According to B3LYP-D4/C-PCM, TS1 for H$_3$PO$_4$ cleavage of the Si-N bond in Si(NH$_2$)$_2$(OH)-N(SiH$_3$)$_2$, a Si3N4 cluster model, in the presence of H$_3$O⁺ in water (3 further explicit waters, etchant at 1 mol/L, its parts already together, associative path; at this point: Si-O forms) has a r(Si–N_leaving) of 1.719 angstrom, an imaginary frequency magnitude of 86 cm^-1, a length of the partially formed Si-O bond of 2.337 angstrom and an angle of the bond being formed to the leaving-group bond of 86 °.

According to PBEsol on r2SCAN geometries, an interstitial La atom in densified a-SiO$_2$ (ground-state site in each structural model, averaged over models) (remark: not checked against measurements; the glass is a bond-switching model) has a transition level (3+/1+) above E$_v$ of 2.31 eV and a donor level (1+/0) above E$_v$ of 4.74 eV.

According to ωB97X-D3(BJ), the gas-phase oxidative addition Rh(EtCp) + HF → RhH(EtCp)F has a Hirshfeld atomic charge on rhodium in reactant 1 of 0.23 e, a d(F–H) of the reacting bond in the second reactant of 0.93 angstrom, a Mayer bond order of the reacting F-H bond in the second reactant of 0.97 and a q$_{Hirshfeld}$(F) in reactant 2 of -0.22 e.

According to rev-vdW-DF2, ZrI on aluminum-terminated D0₂₃-structured ZrAl$_3$(110) has a shortest adsorbate-to-substrate Zr–Al bond distance of 2.75 angstrom and an adsorbate Zr–I bond length of 2.73 angstrom.

At the RPBE//r2SCAN+rVV10 level, the ligand transfer F* + Si(CH3)4 → CH3* + SiF(CH3)3, which hands CH3 to a top In atom (originally bonded to 3 O and 3 F) on fluorinated bixbyite In$_2$O$_3$(111), F areal density 3.4 × 10¹⁴ cm⁻² (1.78 nm² supercell) (remark: not checked against measurements; the reagent may bind far more strongly at the surface's O) shows an adsorption energy of the reactant in the initial state, negative when bound of 0.30 eV.

According to HSE06 on r2SCAN geometries, a hydroxyl's H at interstitial H (charge -1; with two electrons trapped on metals) in a-InGaZnO$_4$ obtained at a quenching rate of 3 K ps⁻¹ (remark: such values missed their lab check, which had only other elements; a learned potential made the glass; some sites may ionize in a larger cell; some sites aren't minima in HSE06; most sites include a lasting rearrangement of the glass; most sites are probably less stable than at charge +1) has an arithmetic mean of the ²H C_Q magnitudes at the 4 sites where the O carrying the H is bound to 1 In and 1 Zn of 0.278 MHz.

According to HSE06-D3(BJ)//r2SCAN+rVV10, the reaction Fe* + pyridine(g) → Fe(py)* (py = pyridine) at a top Fe atom (originally bonded to 5 Cl) on (10-14) FeCl$_2$ surface (1.50 nm² supercell) (remark: not checked against measurements) has a reaction energy of the ligand's uptake of -1.23 eV.

At the r2SCAN with semicore states level, an O atom (bonded to 1 In, 1 Ga and 1 Zn at 1.86 to 2.11 Å) in a-In–Ga–Zn–O with cation ratio In:Ga:Zn = 3:2:1 (melt-quench model no. 3, without defects) (remark: such values missed their lab check; a learned potential made the glass) shows a ¹⁷O C_Q of 6.76 MHz.